Simulation summary

1. baddeleyite-type HfO2, W interstitial, charge -3, spin 1/2, about C1 symmetry, nucleus: Hf with 7 O at 2.05 to 2.24 Å, 4.4 Å from the atom with the most spin: r2SCAN on HSE06 geometries (remark: hardly checked against measurements for such a metal; this charge is never the stable one; the isotropic part lacks core polarization) isotropic ¹⁷⁷Hf hyperfine coupling a 12.7 MHz, axial ¹⁷⁷Hf hyperfine coupling b (A∥ = a + 2b) 0.74 MHz
2. amorphous InGaZnO4 of low density (5.24 g/cm³), O atom (bonded to 1 In and 3 Zn; 3.55 Å from the defect) at an O vacancy (charge 0; the missing O was bonded to 2 In and 2 Zn; nearest metals In at 2.1 Å, In at 2.1 Å, Zn at 2.5 Å, Zn at 2.6 Å and Ga at 3.7 Å): HSE06 on r2SCAN geometries (remark: such values missed their lab check; a learned potential made the glass; includes a lasting rearrangement of the glass; the sign means little, as η is near 1) quadrupole coupling C_Q of ¹⁷O -3.14 MHz
3. interstitial O in amorphous In-Ga-Zn oxide (In:Ga:Zn = 1:1:2), at a site where it rests at charge 0 as a peroxide ion, with O bonded to Zn at 1.98 Å, In at 2.30 Å, In at 2.33 Å, and O bonded to Zn at 2.05 Å, Zn at 2.30 Å, Fermi level at the conduction band minimum, against ½O2: HISS (remark: a learned potential made the glass; not checked against measurements, and a related check on crystals missed; a single hole may be bound too weakly; one site in one model) formation energy (charge -1) -0.34 eV
4. bare m-ZrO2(-111) surface, reaction Zr* + Htfac(g) → Zr(tfac)* + H* (on O) (tfac = trifluoroacetylacetonate) at a top Zr atom (originally bonded to 6 O), in-plane supercell area: 1.33 nm2: r2SCAN+rVV10 (remark: not checked against measurements) reaction energy of the ligand's uptake -2.80 eV
5. amorphous SiO2 with 4.1×10¹⁴ OH/cm², reaction O-H* + HfCpCl3 → O-HfCl3* + CpH (HfCpCl3 = trichloro(cyclopentadienyl)hafnium) at a full inhibitor layer of acetic acid (bound by AcOH + OH* → C2H3O2* + H2O; 3.4 per nm²), 1.45 nm² periodic slab model: rev-vdW-DF2//r2SCAN+rVV10 (remark: not checked against measurements; one patch of a glass that a learned potential made; the slab has a lower form) transition-state energy (relative to the separated reactants) 1.62 eV, activation barrier (from the adsorbed state) 2.40 eV, shift of the transition-state energy by the inhibitor (inhibited less uninhibited surface, each at its best site) 1.45 eV, reaction energy (from the separated reactants to the adsorbed products) -0.46 eV, reaction energy (from the separated reactants to the separated products) 0.15 eV
6. α-Al2O3 in No. 167, Mo interstitial, charge 0, atom: Al with 6 O at 1.82 to 2.04 Å, 4.7 Å from the defect: r2SCAN ΔSCF (remark: such values missed their lab check, which had only other elements) core-level Al 2p binding-energy shift (relative to the perfect crystal) 0.32 eV, initial-state part of the Al 2p shift (relative to the perfect crystal) 0.35 eV, final-state (screening) part of the Al 2p shift (relative to the perfect crystal) -0.03 eV
7. Ru(0001) (clean surface), Cl atom (bonded to 3 Ru of the surface; one of 2 alike) of the adsorbed product of the step MoCl4* → MoCl3* + Cl* (earlier: MoCl5 dissociates at its bond to Cl), coverage 0.99 × 10¹⁴ cm⁻²: RPBE ΔSCF on r2SCAN+rVV10 geometries (remark: not checked against measurements; the product may have lower forms) core-level Cl 2p3/2 binding-energy shift (relative to Cl bonded to H in gaseous HCl, after adding the adsorbate-free surface's work function) -3.72 eV
8. reaction Rh(acac)3* → Rh(acac)2* + acac* on Rh(111) precovered with 3.8 NH per nm², 1.57 nm² cell, acac: acetylacetonate: harmonic transition-state theory on rev-vdW-DF2 (remark: this method missed its lab check on clean surfaces' barriers; only an estimate, as no saddle converged; may be too fast, as any rise to the separated fragments isn't counted) log10 of the forward rate constant in s⁻¹ (200 °C) 0.3, log10 of the forward rate constant in s⁻¹ (300 °C) 2.6, log10 of the forward rate constant in s⁻¹ (400 °C) 4.2
9. gas-phase dissociative electron attachment e⁻ + ZnMe(CH2SiMe3) → ZnMe⁻ + CH2SiMe3: B2GP-PLYP-D3(BJ)//ωB97X-D3(BJ) (remark: not checked against measurements) thermochemical threshold energy at 0 K 2.40 eV
10. aqueous Si–C bond cleavage by H2O, assisted by NH3, in the low-k organosilicate model cluster Si(OSiH3)3-CH3, 3 extra explicit H2O, [etchant] = 1 M, associative pathway: ωB97M-V/C-PCM//B3LYP-D4 (remark: this method missed its lab check) Gibbs energy of the reactant complex relative to the separated reactants (25 °C) 45.4 kJ/mol, Gibbs energy of the first transition state relative to the separated reactants (Si-O forms and H transfer, 25 °C) 76.1 kJ/mol, Gibbs energy of the intermediate relative to the separated reactants (adduct, 25 °C) 61.6 kJ/mol, Gibbs energy of the second transition state relative to the separated reactants (Si-C breaks and H transfer, 25 °C) 175.6 kJ/mol, Gibbs energy of the product complex relative to the separated reactants (25 °C) -65.0 kJ/mol
11. B2 NiAl in No. 221, substitutional Fe on the Al site: PBEsol (remark: not checked against measurements) change in formation energy at a hydrostatic volume change of -1.5% -22 meV, change in formation energy at a hydrostatic volume change of +1.5% 21 meV, change in formation energy at -2% biaxial strain in the (001) plane -46 meV, change in formation energy at +2% biaxial strain in the (001) plane 0 meV, change in formation energy at -1% strain under uniaxial stress along [100] -5 meV, change in formation energy at +1% strain under uniaxial stress along [100] 1 meV
12. O vacancy near the interface of a HfO2 and SiO2 bilayer on Si(001), HfO2 outermost, 1.6 Å into the amorphous HfO2 from interface 2, the first interface of SiO2 with HfO2, total charge +1, reaction: H in the O vacancy → the vacancy + H on a nearby anion: r2SCAN + transition-state theory with a kT/h prefactor (remark: one path at one site in one model; an end point may not be fully relaxed; not checked against measurements) log10 of the zero-point-corrected forward rate per second (at 125 °C) -23.9, log10 of the zero-point-corrected forward rate per second (at 400 °C) -8.6, log10 of the zero-point-corrected reverse rate per second (at 125 °C) 6.9, log10 of the zero-point-corrected reverse rate per second (at 400 °C) 9.6
13. amorphous In-Ga oxide (In:Ga = 1:5), H atom (neighbours Ga at 1.59 Å (which has 3 O), Ga at 2.09 Å (4 O); nearest O at 2.41 and 2.68 Å) at an O vacancy holding one H (charge +1; as H on metal; the missing O was bonded to 3 Ga; nearest metals Ga at 1.8 Å, Ga at 2.2 Å, Ga at 2.3 Å, Ga at 2.8 Å and Ga at 3.4 Å): LAK on r2SCAN geometries (remark: such values missed their lab check, which had only other elements; a learned potential made the glass) quadrupole coupling C_Q of ²H 0.085 MHz, field-gradient asymmetry η 0.12
14. H⁺ + Ca + 2e⁻ channel in the electron ionization of gas-phase CaH: ωB97M-V//ωB97X-D3(BJ) (remark: not checked against measurements) thermochemical threshold energy at 0 K 15.12 eV
15. TiN(111), with a full layer of O in the places of the next N, surface Ti atom (bonded to 3 O and 3 N; 0.9 Å below the surface's top heavy atom; one of 12 alike): PBEsol ΔSCF on r2SCAN+rVV10 geometries (remark: its lab check passed, but had no case like this; an idealized termination; its calibration, in a metal, may not carry over) core-level Ti 2p3/2 binding energy (from the Fermi level, calibrated to one measured line) 455.33 eV
16. Al in Fm-3m, cleavage through a sheet of Ti on Al sites in the (111) plane, 3.63 Ti per nm² or 1 per 4 primitive cells of the plane, neutral cell, cut between atomic planes 2.30 Å apart: r2SCAN (remark: not checked against measurements) relaxed work of separation (both faces together) 2.07 J/m²
17. the reaction BH2F* → BHF* + H* on Mo(111): optB88-vdW//rev-vdW-DF2 (remark: not checked against measurements) reaction energy (each species adsorbed separately) -0.12 eV
18. SiFCH3(ads) → SiCH3(ads) + F(ads) on Si-terminated C54-phase TiSi2(111): rev-vdW-DF2 (remark: this method missed its lab check) activation barrier from the adsorbed reactant 0.76 eV
19. vacancy-compensated antipolar Pbca-ZrO2 (6.25 cation% La, 3.12 cation% Ti, 1.56% of O sites vacant), fully relaxed, single Zr29La2TiO63 SQS: HSE06 on r2SCAN+rVV10 geometries (remark: not checked against measurements) highest filled level relative to the polar Pca21 phase's (aligned at the anions) -0.04 eV, lowest empty level relative to the polar Pca21 phase's (aligned at the anions) 0.04 eV
20. wurtzite-type GaN with magnesium substituted on 25% and zirconium on 25% of the cation sites, fully relaxed, single Ga24Mg12Zr12N48 SQS: PBEsol (remark: not checked against measurements) static permittivity perpendicular to c (at fixed strain) 11.68, static permittivity along c (at fixed strain) 16.78
21. oxygen vacancy with incorporated fluorine near the interface between amorphous SiO2 and the amorphous InGaZnO4 beneath it, 1.2 Å from interface 2 on the amorphous InGaZnO4 side: r2SCAN (remark: one site in one model; includes a wider rearrangement of the stack; a lower structure may be missing; not checked against measurements) binding energy (positive if bound) relative to interstitial F 5.1 Å into the amorphous InGaZnO4 (Fermi level at the VBM of amorphous InGaZnO4) 1.24 eV, binding energy (positive if bound) relative to interstitial F 5.1 Å into the amorphous InGaZnO4 (Fermi level at mid-gap of amorphous InGaZnO4) 2.27 eV
22. amorphous In-Ga oxide (In:Ga = 3:1), O atom (neighbours In at 2.18 Å (which has 5 O), In at 2.26 Å (6 O), In at 2.27 Å (5 O), In at 2.31 Å (6 O)), defect-free, quenched sample 2, 1 eV broadening, energy scale calibrated to ZnO's measured peak: r2SCAN with a full core hole (remark: such values missed their lab check; a learned potential made the glass) onset of the O K-edge absorption (where the cross-section reaches 0.25 Mb) 531.12 eV, centroid of the O K-edge absorption (over 528 to 548 eV) 538.15 eV, peak energy of the O K-edge absorption (1st of 4 peaks) 532.8 eV, peak energy of the O K-edge absorption (2nd of 4 peaks) 536.8 eV, peak energy of the O K-edge absorption (3rd of 4 peaks) 544.3 eV, peak energy of the O K-edge absorption (4th of 4 peaks) 547.1 eV
23. HfCl4 adsorbed on Si(110), with one H on each top Si atom, coverage 0.80 per nm², intact: RPBE-D3//r2SCAN+rVV10 (remark: not checked against measurements) adsorption energy (negative if bound) -0.39 eV
24. cubic ZrN, substitutional F on the N site: PBEsol (remark: not checked against measurements) isotropic principal value of the elastic dipole (positive if it expands the crystal) 6.2 eV